amorphous Al2SiO5, reaction Al-O + NH3 → Al-NH2 + H-O of one molecule with one Al-O bond, at one 1.8 Å bond picked as typical, with the attacked Al bonded to 4 O, and the leaving O to 3 Al at angles of 123° and 127° to the bond; transition-state theory on r2SCAN+rVV10 (remark: not checked against measurements; a learned potential made the glass; other bonds change too; may be several orders of magnitude too high; the search is unsure in glasses with a metal; includes the molecule's move from another atom, where it may react more easily; the attacked bond doesn't fully break; no tunnelling or back reaction); log10 of the rate constant in s⁻¹ (once the molecule is beside the bond, 25 °C): 0.6
MgZnO₂ (Pmc21) with 12.5% of the Mg sites occupied by W (2.6×10²¹ cm⁻³), neutral dopants arranged periodically in an ordered alloy, fixed undoped r2SCAN cell, without spin-orbit interaction; r²SCAN (remark: not checked against measurements; the host is distorted throughout the cell); calculated mean energy of the lowest majority-spin impurity band in the gap (above the valence band edge): 1.81 eV; calculated bottom of the lowest majority-spin impurity band in the gap (above the valence band edge): 1.39 eV; calculated top of the lowest majority-spin impurity band in the gap (above the valence band edge): 1.97 eV; filling of the lowest majority-spin impurity band in the gap: 100 %; share on W of the lowest majority-spin impurity band in the gap: 23 %; share on W's neighbors of the lowest majority-spin impurity band in the gap: 18 %
amorphous Ga-Zn-O with Ga:Zn = 1:1, Ga atom (neighbours O at 1.83, 1.89 and 1.90 Å; H at 1.62 Å; nearest metal Zn at 2.85 Å; 1.62 Å from the defect) at an O vacancy holding one H (charge +1; as H on metal; the missing O was bonded to 2 Ga and 2 Zn; nearest metals Ga at 1.8 Å, Ga at 2.1 Å, Zn at 2.4 Å, Zn at 2.4 Å and Zn at 3.5 Å); LAK on r2SCAN geometries (remark: such values missed their lab check; a learned potential made the glass); quadrupole coupling C_Q of ⁷¹Ga: 17.3 MHz; field-gradient asymmetry η: 0.66
perovskite cell of 8 BaTiO₃ units with co-substitution of 4 Ba by Na and 4 Ti by Nb, stress-free SQS, single configuration, sp. gr. Cc, pseudocubic c ≥ b ≥ a; PBEsol (remark: the same calculation in PBEsol on the r2SCAN+rVV10 structure missed its lab check); optical permittivity along a: 5.85; optical permittivity along b: 5.64; optical permittivity along c: 5.64
Mn substituting for Si at the Σ9 (221)[11̄0] symmetric tilt grain boundary of fluorite CoSi₂, 0.79 solute atoms/nm²; PBEsol + Landauer transport (remark: the same calculation in r2SCAN missed its lab check on pure metals' clean boundaries; what a magnetic solute adds depends strongly on the functional; the functionals differ on the solute's moment; may not be converged); specific resistance added to the clean boundary's: 0.79 fΩ m²; specific resistance: 2.68 fΩ m²; mean electron reflection probability: 68.7 %; Landauer conductance per area: 0.2561 ×10¹⁵ S/m²
interstitial H in amorphous In-Ga-Sn oxide (In:Ga:Sn = 4:1:1), 155-atom sample no. 5; HISS + transition-state theory with r2SCAN prefactors (remark: a learned potential made the glass; the activation energy is too high, to judge by measurements on In-Ga-Zn oxides); activation energy of the defect's diffusivity (charge +1, 100 to 400 °C): 1.41 eV; log10 of the diffusivity's Arrhenius prefactor in cm²/s (charge +1, 100 to 400 °C): -1.4
surface reaction SiH₃N(CH₃)₂_ad → SiH₂N(CH₃)₂_ad + H_ad on Si-terminated MoSi₂(112) (tetragonal phase) in the presence of 8.1 coadsorbed Cl per nm², 1.24 nm² of surface per periodic cell; harmonic transition-state theory on rev-vdW-DF2 (remark: this method missed its lab check on clean surfaces' barriers; the layer has a lower arrangement that the search missed; the saddle has no imaginary mode on a rigid slab; the surface itself rearranges; may include a further rebuilding of the surface; may be too fast, as any rise to the separated fragments isn't counted); log10 of the reaction probability per collision from the gas (300 °C, if the layer doesn't block it): -14.7
GaAl3P4 (P-43m), interstitial Mn, an ordered alloy; DD-RSH-CAM (remark: this charge state isn't settled); distance from the Mn atom to its nearest neighbour, P (charge +2): 2.43 Å; distance from the Mn atom to its nearest neighbour, P (charge +1): 2.42 Å; distance from the Mn atom to its nearest neighbour, P (charge 0): 2.43 Å
rhodium silicide (Pnma, No. 62), vacancy-mediated migration of indium, substitutional on the Si site, paired with a Si vacancy, b < a < c setting; PBEsol on r2SCAN geometries (remark: not checked against measurements; activation energies built on it missed their lab check); migration barrier (along [010]): 1.31 eV; upper bound on the migration barrier (in all three dimensions): 2.57 eV; top of the highest hop in which the guest moves (above the lowest guest-vacancy pair): 0.65 eV
zinc-blende SiGe (F4̄3m, No. 216), boron-vacancy pair (BGe–VSi), an ordered alloy, charge 0, C3v symmetry, local vibrational mode: the highest of 3, 2-fold degenerate; r²SCAN (remark: may depend on the cell's size and k-points); share of the mode's kinetic energy (on the defect's B): 0.80; share of the mode's kinetic energy (on a Si 2.03 Å from the defect's B, the highest in share of 3 such): 0.07; share of the mode's kinetic energy (on a Si 2.03 Å from the defect's B, the 2nd highest in share of 3 such): 0.07; share of the mode's kinetic energy (on a Si 2.03 Å from the defect's B, the 3rd highest in share of 3 such): 0.07
hexagonal lanthanum oxide (P3̄m1, No. 164), yttrium substitutional on lanthanum (YLa), charge -1, spin 1/2, about Cs symmetry, nucleus: La with 7 O at 2.32 to 2.75 Å, 3.87 Å from the atom with the most spin; PBEsol on HSE06 geometries (remark: hardly checked against measurements for such a metal; the defect's images may have set the spin's place; the orbital term is left out, and may be large; the isotropic part lacks core polarization); isotropic ¹³⁹La hyperfine coupling a: 13.3 MHz; axial ¹³⁹La hyperfine coupling b (A∥ = a + 2b): 0.37 MHz
the reaction CHCHCCCHCHCC* → CCHCCCHCHCC* + H* on Rh(100); harmonic transition-state theory on RPBE//rev-vdW-DF2; log10 of the forward rate constant in s⁻¹ (200 °C): 6.5; log10 of the forward rate constant in s⁻¹ (300 °C): 7.7; log10 of the forward rate constant in s⁻¹ (400 °C): 8.5; log10 of the backward rate constant in s⁻¹ (300 °C, per site at unit coverages): 7.5